DFT results

With r2SCAN, we obtain for a substitutional C atom adjacent to a substitutional Zn atom (CSi–ZnSi) in diamond cubic silicon (most stable geometry for each charge state) a lowest diagonal component of the elastic dipole tensor in its principal axes, for charge state -1 and a Fermi level at the valence band edge (positive if it swells the crystal) of -19.2 eV, a middle principal elastic dipole moment at charge -1, Fermi level at VBM (sign convention: positive expands the crystal) of -12.4 eV and a largest elastic dipole eigenvalue at charge -1, Fermi energy at the valence-band maximum (positive if the lattice expands) of -9.3 eV. Calculations on Mn substituting for Ga adjacent to a N vacancy defect (MnGa–VN) in wurtzite gallium nitride (P63mc) (most stable geometry for each charge state) with HSE06 (remark: not checked against measurements) yield a lowest diagonal component of the elastic dipole tensor in its principal axes, for charge state +1 and a Fermi level at the valence band edge (positive if it swells the crystal) of -8.0 eV, a middle principal elastic dipole moment at charge +1, Fermi level at VBM (sign convention: positive expands the crystal) of 2.5 eV and a largest elastic dipole eigenvalue at charge +1, Fermi energy at the valence-band maximum (positive if the lattice expands) of 3.0 eV. Calculations on C substituting for O adjacent to Lu substituting for Hf (CO–LuHf) in monoclinic hafnium oxide (most stable geometry for each charge state) with DD-r²SCAN (remark: the supercell may bias an open shell's anisotropy; not checked against measurements) yield a lowest eigenvalue of the elastic dipole tensor in charge state 0 (positive for lattice expansion) of 4.4 eV, an intermediate eigenvalue of the elastic dipole tensor in charge state 0 (positive for lattice expansion) of 10.8 eV and a highest principal component of the elastic dipole tensor, P_max (charge state 0, positive for expansion of the host) of 18.3 eV. Calculations on Ag substituting for Zn adjacent to an O vacancy defect (AgZn–VO) in wurtzite zinc oxide (most stable geometry for each charge state) with HSE06 (remark: not checked against measurements) yield a lowest diagonal component of the elastic dipole tensor in its principal axes, for charge state -1 and a Fermi level at the valence band edge (positive if it swells the crystal) of -3.7 eV, a middle principal elastic dipole moment at charge -1, Fermi level at VBM (sign convention: positive expands the crystal) of -3.3 eV and a largest elastic dipole eigenvalue at charge -1, Fermi energy at the valence-band maximum (positive if the lattice expands) of -1.5 eV. With HSE06, we obtain for S substituting for As adjacent to a H interstitial defect (S_As–H_i) in zinc-blende gallium arsenide (most stable geometry for each charge state) (remark: the pair may not be bound) a lowest diagonal component of the elastic dipole tensor in its principal axes, for charge state +2 and a Fermi level at the valence band edge (positive if it swells the crystal) of 3.9 eV, a middle principal elastic dipole moment at charge +2, Fermi level at VBM (sign convention: positive expands the crystal) of 4.4 eV and a largest elastic dipole eigenvalue at charge +2, Fermi energy at the valence-band maximum (positive if the lattice expands) of 8.5 eV. Calculations on Hf substituting for Ga adjacent to a H interstitial defect (Hf_Ga–H_i) in beta-gallium oxide (most stable geometry for each charge state) with r2SCAN (remark: the pair may not be bound; not checked against measurements) yield a lowest diagonal component of the elastic dipole tensor in its principal axes, for charge state +2 and a Fermi level at the valence band edge (positive if it swells the crystal) of 9.9 eV, a middle principal elastic dipole moment at charge +2, Fermi level at VBM (sign convention: positive expands the crystal) of 13.5 eV and a largest elastic dipole eigenvalue at charge +2, Fermi energy at the valence-band maximum (positive if the lattice expands) of 13.7 eV. With r2SCAN, we obtain for Pb substituting for Al (PbAl) in corundum (alumina) (most stable geometry for each charge state) (remark: the supercell may bias an open shell's anisotropy; not checked against measurements) a lowest eigenvalue of the elastic dipole tensor in charge state 0 (positive for lattice expansion) of 18.5 eV, an intermediate eigenvalue of the elastic dipole tensor in charge state 0 (positive for lattice expansion) of 28.7 eV and a highest principal component of the elastic dipole tensor, P_max (charge state 0, positive for expansion of the host) of 28.7 eV. With HSE06, we obtain for La substituting for Zr adjacent to a F interstitial defect (La_Zr–F_i) in monoclinic zirconia (most stable geometry for each charge state) (remark: not checked against measurements) a lowest diagonal component of the elastic dipole tensor in its principal axes, for charge state -2 and a Fermi level at the valence band edge (positive if it swells the crystal) of 14.6 eV, a middle principal elastic dipole moment at charge -2, Fermi level at VBM (sign convention: positive expands the crystal) of 19.2 eV and a largest elastic dipole eigenvalue at charge -2, Fermi energy at the valence-band maximum (positive if the lattice expands) of 26.7 eV.